D022 Mn3Ga (space group No. 139), under an applied pressure of 4 GPa; DFT-PBEsol; net magnetization: 1.1 μ_B/atom; vs experiment: Mn3Ga (D022, I4/mmm) at ambient pressure: saturation moment per atom 0.26 μB
Au3In2 (space group No. 70); DFT-r2SCAN; theoretical density: 12.76 g/cm³; ⟨dNN⟩: 2.790 angstrom; unit cell dimension a: 4.021 angstrom; b lattice parameter: 9.616 angstrom; lattice constant c: 22.09 angstrom; minimum pair distance r_min around Au sites: 2.764 angstrom
H8TiN2F6 (space group P-3m1), at 2 GPa; rev-vdW-DF2; energy at which optical absorption first reaches 10 per micrometre: 4.963 eV; optical reflectance for 589 nm light: 6.544 %; refractive index at a wavelength of 589 nm: 1.688; imaginary part of the refractive index at 589 nm: 0.000; refractive index at a wavelength of 193 nm: 1.317; imaginary part of the refractive index at 193 nm: 0.399
SeO2 (space group No. 135); r²SCAN+rVV10; calculated band-gap energy: 4.0 eV
Rh21NiPt2 (space group No. 71); DFT-r2SCAN; formation energy from the elements: 0.0 eV per atom
NbSi (space group Amm2); rSCAN (remark: doubtful: it includes the strain energy of another functional's geometry); formation energy from the elements: -0.4 eV per atom
SrSn2Se3 (space group Immm); OFR2; calculated direct gap Eg,dir: 0.816 eV
CaZnCdSO6 (space group No. 146); DFT-PBEsol (remark: doubtful: the cells may differ in a second way, such as a distortion that only some of them made, so their differences needn't come from the stated change); energy at which optical absorption first reaches 10 per micrometre: 4.018 eV
Fe4PtMn3 (space group C2/m); DFT-PBEsol (remark: doubtful); volume: 11 A^3/atom
B2Al3As4Sb (space group Imm2); PET-OMat-S (machine-learned potential) (remark: without LO-TO splitting); highest Γ-point phonon frequency: 567 cm^-1
Ti2NbB4 (space group Immm); DFT-PBEsol; N(E) within ~0.2 eV of EF: 0.310 states/eV per atom
Lu2ScAlO6 (space group No. 12), [010] axis strained uniaxially by -1.5%; DFT-HSE06; calculated direct gap Eg,dir: 5.519 eV; harmonic mean of the directional hole effective masses: 1.117 m_e